DFT results

compound & space group & method & result \\
\hline
Th3Ba2RaO9 & P-3m1 & HSE06 & ΔE_f -3.34 eV per atom \\
Hf4B4Bi3 & P-3m1 & r2SCAN+rVV10 & V/N 17.1 Å³/atom \\